* AuGa2/GaP (110) contact: r2SCAN γ_int 0.821 J m-2
* orthorhombic HoB3 (#26), compare: mixture: BEEF-vdW against the same mixture relaxed again ΔE vs. competing-phase mixture (BEEF-vdW) 46 meV per atom
* Fm-3m Al(110) on Fm-3m Li3Sb(110): r²SCAN+rVV10 with HSE06 band edges (remark: this method failed a lab check: a barrier's change between two metals on one substrate) electron barrier height 0.334 eV, hole barrier height 0.695 eV
* MgO (100) (Fm-3m)/AgAlO2 (10-10) (P63/mmc) interface: r²SCAN+rVV10 with HSE06 band edges valence band discontinuity ΔEv (positive if higher in the film) 0.106 eV, conduction band discontinuity ΔEc (positive if higher in the film) 3.92 eV
* Si (110) (Fd-3m)/BP (110) (F-43m) stack: r²SCAN+rVV10 ideal work of separation 2.73 J m-2, minimum interfacial distance 1.99 Å, interface dipole -0.475 eV
* PtCoO2 (0001) (R-3m)/LaMg (100) (Pm-3m) stack, lattice match 3: r²SCAN+rVV10 ideal work of separation 6.61 J m-2, minimum interfacial distance 2.33 Å, work function of the film minus that of the substrate 2.75 eV
* TiAl (001) (P4/mmm) contact to BaSnO3 (100) (Pm-3m), lattice match 3: r²SCAN+rVV10 with HSE06 band edges (remark: this method failed a lab check: a barrier's change between two metals on one substrate) electron barrier height -0.920 eV, hole barrier height 3.50 eV
* tetragonal ZrTiAl6 (#123): PBEsol net magnetization 0.00 μ_B/atom
* Pna21 ZnCl2(100) on Pmn21 Cu2CdSiS4(010): r²SCAN+rVV10 with HSE06 band edges valence band discontinuity ΔEv (positive if higher in the film) -2.24 eV, conduction band discontinuity ΔEc (positive if higher in the film) 0.966 eV
* C49-TiSi2 on GaP(110): r2SCAN γ_int 0.892 J m-2
* C2/c YNbO4(010) on C2/c LuNbO4(010): r²SCAN+rVV10 ideal work of separation 2.08 J m-2, minimum interfacial distance 2.31 Å, interface dipole -0.154 eV
* RuO2 (110) (P42/mnm)/InGaAs2 (100) (P-4m2) [zincblende (110)] stack: r²SCAN+rVV10 minimum interfacial distance 1.85 Å, interface dipole 0.915 eV